First-principles data

Cu6 Ge1 (11-26) (R-3m, No. 166) by DFT-r2SCAN => surface energy per unit area 1.51 J m⁻²
Tl24CdZn7Cl40 (I-4m2) by HSEsol => ΔH_f -1.14 eV per atom
Al4 As4 Cd1 Se1 (I-4, No. 82) by HSE06+D3 => computed minimum vertical gap between the valence and conduction bands 2.54 eV, computed E_g (with SOC) 2.23 eV, D_calc 4.32 g/cc, formation energy with respect to competing phases 58 meV per atom
CaV2O4 (Fddd) by r2SCAN+U => rigidity modulus 31 GPa, Young's modulus 85 GPa
arsenic selenide (R-3m, No. 166), start: HSE06 by G0W0@HSE06 => smallest direct quasiparticle gap from G0W0 on top of HSE06 0.59 eV, minimum direct gap minus fundamental gap (G0W0 on HSE06) 0.00 eV [measured: As2Se3 (phase not stated): smallest direct gap = 2.2 eV (single crystal, optical absorption and photoconduction)]
Ga2 Ta3 (211) (P4/mbm, No. 127) by DFT-r2SCAN => work function 4.48 eV
BiCu3S3 (P212121), neutral Bi vacancy, Bi-rich by r2SCAN+rVV10 => E_f 1.55 eV
Al1 Au1 S2 (P3m1, No. 156) by DFT-r2SCAN => ΔH_f -0.68 eV per atom
In4 Pd4 Sr3 (110) (I-43m, No. 217) by DFT-r2SCAN => r2SCAN energy change on adsorption of H2S without dissociation -0.55 eV
normal spinel cobalt gallate, elements: metals by r2SCANh => lowest E_f (antisite pair) 0.34 eV
O1 Ti4 Zn2 (C2/m, No. 12) by DFT-r2SCAN => maximum local magnetic moment 0.41 Bohr magnetons, μ_0M 0.00 T, unsigned degree of spin polarisation at E_F 0.00 %, energy gain of the FM state over the most stable alternative spin configuration -11 meV per magnetic atom
Co14 Cu1 (111) (P4_2/mnm, No. 136) by DFT-r2SCAN => surface energy per unit area 2.41 J m⁻²
ordered Cd0.25Zn0.75Se (P-43m, No. 215) by DFT-r2SCAN => bulk modulus B_0 61 GPa
ordered ZnBeTe1.9375S0.0625 (111) (Imm2, No. 44) by DFT-r2SCAN => surface energy per unit area 0.35 J m⁻²
Cr1 Ga11 Nb18 (C2, No. 5) by DFT-PBEsol => net magnetic moment μ 0.00 Bohr magnetons per atom
Gd1 Mg1 Ni4 (F-43m, No. 216) by DFT-r2SCAN => D_calc 8.19 g/cc, formation energy with respect to competing phases -38 meV per atom, crystal binding energy relative to isolated atoms 4.37 eV per atom, electronic DOS g(E_F) 0.51 per eV per atom
Ir2 W1 Zn1 (Pmmm, No. 47) by DFT-r2SCAN => ΔH_f -0.26 eV per atom
Cu2 Ru1 Zn5 (I4/mmm, No. 139) by DFT-r2SCAN => D_calc 8.79 g/cc, formation energy with respect to competing phases 45 meV per atom, crystal binding energy relative to isolated atoms 2.77 eV per atom, electronic DOS g(E_F) 0.36 per eV per atom
Fe5 Si1 (P-3m1, No. 164) by r2SCAN+rVV10 => bulk modulus B_0 177 GPa
NaCaAlSi2O7 (P21) by r2SCAN+U, scaled to measurement => Mn²⁺ emission energy (r2SCAN+U) 2.05 eV
Cs1 Cu3 Te3 (Cmcm, No. 63) by DFT-r2SCAN => net magnetic moment μ 0.00 Bohr magnetons per atom
Cd2 O8 Ti3 (11-21) (P6_3mc, No. 186) by DFT-r2SCAN => surface energy per unit area 1.02 J m⁻²
As2 Ga4 Ge1 Se1 (102) (I-42m, No. 121) by r2SCAN+rVV10 => surface energy per unit area 0.83 J m⁻²
Au1 In1 Nd1 (P-62m, No. 189) by DFT-r2SCAN => rigidity modulus 31 GPa, Young's modulus 82 GPa